According to optB88-vdW, In2AlCo4Ge in No. 47 (ε_biax = +3% in the (001) plane) has a density of states within about 0.2 eV of the Fermi level of 0.547 states/eV per atom, a spin polarisation near the Fermi level of 27.43 % and a largest spin moment on one atom of 0.616 μB.
According to r2SCAN, Mg2GeSiSb4 in No. 82 (remark: without LO-TO splitting) has a highest zone-center phonon of 331 cm⁻¹.
At the r2SCAN level, CuTaHf in No. 123 shows a density of 13.50 g/cm³, a mean distance to the nearest neighbour of 2.760 Å, a lattice constant a of 3.139 Å, a lattice constant c of 10.56 Å and a mean distance from the Ta site to its 13 nearest neighbours of 2.955 Å.
At the PBEsol level, Zn5Hg3S7Se in No. 156 (remark: doubtful) shows a mean lattice thermal conductivity at 300 K of 1.631 W/(m K).
At the rVV10 level, In2Se5S in No. 1 ([001] axis strained by +2%, remaining dimensions unchanged) shows a calculated smallest direct gap of 0.371 eV.
According to r2SCAN, B4 MgSe (-0.75% uniaxial strain parallel to [11-20]) has a calculated band gap of 3.38 eV. In the lab, unstrained MgSe (zincblende, F-43m) shows a band gap of 4.0 eV.
At the HSE12 level, NbCoNiSi2 in I-4m2 (remark: doubtful) shows a volume of 12.9 Å³ per atom.
At the PET-OMat-S+D3(BJ) (machine-learned potential) level, NbKTe2 in No. 194 shows a lowest optical phonon at the zone centre (negative if imaginary) of 31.71 cm⁻¹, a mean lattice thermal conductivity at 300 K of 5.744 W/(m K), a lattice thermal conductivity across the c axis at 300 K of 6.812 W/(m K), a lattice thermal conductivity along the c axis at 300 K of 3.609 W/(m K) and a mean lattice thermal conductivity at 300 K with a single isotope of each element of 5.880 W/(m K).